## Ba1 Ca1 Pb1 (space group P4/nmm), (101) surface plane, 17.8 Å slab
r²SCAN results
specific surface energy: 0.83 J/m²

## Cr4Al (space group I4/m), (110) surface, 18.1 Å film
HSE03 results
E_vac − E_F: 3.95 eV

## KCl2 (space group C2/m), (010) surface, 4.3 Å film
HSE results
average nearest-neighbor distance: 2.609 angstrom
height difference between the highest and lowest nuclei in the film: 2.461 angstrom
separation of the closest pair of atoms: 2.019 angstrom

## Mg8Au3Sn2 (space group Cmmm)
r²SCAN results
average volume per atom: 22.3 Å^3/atom

## Zr8Ga2BC (space group P422)
GGA-PBEsol results
E_f: -0.40 eV per atom

## WCrB (space group Pnma), (100) surface, 8.8 Å film
GGA-PBEsol results
E_vac − E_F: 4.94 eV

## GaAl2As3 (space group Pmn21), (100) surface, 4.0 Å film
GGA-PBEsol results
calculated E_gap: 1.75 eV

## dilithium oxide (space group P4_2/mnm), (001) surface plane, 4.6 Å slab
rev-vdW-DF2 results
remark: doubtful: it includes the strain energy of another functional's geometry
specific surface energy: 1.32 J/m²

## Ag2 Al1 Ba1 (space group P6_3/mmc), (10-10) surface plane, 11.9 Å slab
GGA-PBEsol results
DOS within ~0.2 eV of E_F: 0.665 states/eV per atom

## Cd2 Pb2 Se5 Sn1 (space group R-3m)
r²SCAN results
average volume per atom: 26.4 Å^3/atom

## Ba1 Cs1 H6 Ir1 (space group F-43m)
MACE-MPA-0 (machine-learned potential) results
average volume per atom: 16.6 Å^3/atom

## Ta2Nb4Si5 (space group C2/c), neutral Nb vacancy (16-fold site), 44-atom cell
r²SCAN results
avg. 1NN radial relaxation around the defect (+ outward, − inward): -0.015 angstrom
maximum displacement of a host atom from its unrelaxed position: 0.201 angstrom

## I3 Na1 O8 (space group P-4), P replacing O (P_O) (site 4 of 4), 6.25% P substitution
M08-SO results
calculated largest E_g near the Fermi energy: 3.973 eV
calculated E_gap (HOMO-LUMO): 3.973 eV
net spin magnetic moment per cell: 1 Bohr magnetons
highest spin magnetic moment among all atomic sites: 0.388 Bohr magnetons

## Cu1 Ga1 O4 Si1 (space group I2_12_12_1), neutral O vacancy defect (v_O) (next to 1 Ga and 1 Si), 28 atoms per supercell
HSE results
calculated largest E_g near the Fermi energy: 2.393 eV
calculated E_gap (HOMO-LUMO): 2.393 eV

## ordered AlP0.25As0.25Sb0.5 (space group Cm), (010) surface plane, 8.3 Å slab
r²SCAN results
electron affinity χ: 4.14 eV

## rock-salt scandium monosulphide (space group Fm-3m), Nb replacing Sc (Nb_Sc), site fraction 1/16
optB88-vdW results
remark: doubtful: it includes the strain energy of another functional's geometry
ΔE_sub: 2.86 eV

## M'-yttrium orthotantalate, Ir replacing Ta (Ir_Ta), site fraction 1/4
r2SCAN+D3(BJ)-ATM results
net spin magnetic moment per cell: 2 Bohr magnetons
highest spin magnetic moment among all atomic sites: 0.898 Bohr magnetons

## Cr2 W3 (space group P4/mmm)
r2SCAN+rVV10 results
DOS within ~0.2 eV of E_F: 0.498 states/eV per atom

## HfO2 (space group Pmn21)
GGA-PBEsol results
E_f: -3.53 eV per atom
measured: HfO2 (monoclinic, P21/c): formation enthalpy -1144.7 kJ/mol (298 K)

## Fe4 Hf1 Mg1 (space group F-43m), neutral Hf vacancy defect (v_Hf), 24 atoms per supercell
PBEsol+DMFT results
maximum PM-phase persistent d-shell moment: 1.218 Bohr magnetons
largest instantaneous d-shell magnetic moment: 2.084 Bohr magnetons

## stannite-type copper cadmium tin selenide, Hf replacing Sn (Hf_Sn), site fraction 1/4
r²SCAN results
ΔE_sub: -2.24 eV

## Sr2AgAuO4 (space group C2/m), neutral O interstitial, 24-atom cell, from the pure elements
SevenNet-l3i5 (machine-learned potential) results
formation energy E_f: 0.95 eV

## ordered Zr0.5Ti0.5O2 (space group I4_1md), (110) surface plane, 7.1 Å slab
rigid-ion Morse (force field) results
specific surface energy: 2.06 J/m²

## Au1 Pt2 Zn6 (space group C2/m), (010) surface plane, 3.8 Å slab
r²SCAN results
average nearest-neighbor distance: 2.554 angstrom
height difference between the highest and lowest nuclei in the film: 3.207 angstrom
separation of the closest pair of atoms: 2.521 angstrom

## O3 Sr1 Tc1 (space group Imma), neutral H interstitial defect (H_i), 30-atom supercell, referenced to the pure elements
HSE results
remark: doubtful: it includes the strain energy of another functional's geometry
formation energy E_f: 0.58 eV

## Ba3Ga2 (space group C2/c)
HSE results
DOS within ~0.2 eV of E_F: 0.439 states/eV per atom

## Ba1 P3 Zn3 (space group Pm-3n), In replacing Zn (In_Zn), site fraction 1/12
r2SCAN+SOC results
DOS within ~0.4 eV of E_F: 0.136 states/eV per atom

## H2 I1 Na1 (space group P2_1/m)
rev-vdW-DF2 results
calculated E_gap: 4.30 eV

## Ge2 Pd6 S1 (space group P-62m)
HSE results
calculated E_gap: 0.00 eV

## Ca2 La1 Mg9 (space group C2/m), Zn replacing Mg (Zn_Mg) (site 3 of 3), site fraction 1/27
HSE results
ΔE_sub: -0.16 eV

## In1 Pd2 Sr1 (space group P6_3/mmc), neutral Ar interstitial defect (Ar_i), 32-atom supercell, referenced to the pure elements
GGA-PBEsol results
formation energy E_f: 2.31 eV

## Au4 Sc1 Zn3 (space group P4/mmm), neutral Au vacancy defect (v_Au), 32-atom supercell, referenced to the pure elements
r2SCAN+SOC results
remark: doubtful: it includes the strain energy of another functional's geometry
formation energy E_f: 0.73 eV